- adsorbate-free Ru(0001) against model SiOCH (methylated a-SiO2, 2.8 Si-bound CH3 and 1.4 OH per square nanometre), initial uptake of tricarbonyl(trimethylenemethane)ruthenium after the inhibitor 2,2,6,6-tetramethyl-3,5-heptanedione (enol) (100 Pa; a full layer wherever it stays), precursor gas at 10 Pa: transition-state theory on r²SCAN+rVV10 (no better than guessing on published processes) (remark: this method missed its lab check on sticking probabilities; first steps on ideal surfaces, not a film's selectivity; one patch of a glass that a learned potential made; the limits are for a further step that takes 1 s or no time; the slab may have a lower form; this approach missed its lab check on selectivity; uptake on Ru(0001) is rough; uptake on SiOCH may be too low) lower bound on the uptake rate on Ru(0001) relative to that on SiOCH at 250 °C, as log10 -11.0, lower bound on the uptake rate on Ru(0001) relative to that on SiOCH at 350 °C, as log10 -9.3, maximum log10 ratio of uptake rates, Ru(0001) over SiOCH, at 250 °C (upper bound) -9.6, maximum log10 ratio of uptake rates, Ru(0001) over SiOCH, at 350 °C (upper bound) -6.0